Simulation summary

Task: estimate the r2SCAN+U result for Cl5LiV2 (space group C222_1, #20).
Answer: largest site-resolved magnetic moment 2.44 Bohr magnetons, μ0M 0.00 T and min(E_non-FM) − EFM -120 meV per magnetic atom

Task: estimate the PBE result for Cl4CsMn (space group R-3, #148).
Answer: largest site-resolved magnetic moment 3.44 Bohr magnetons, μ0M 0.24 T and min(E_non-FM) − EFM 16 meV per magnetic atom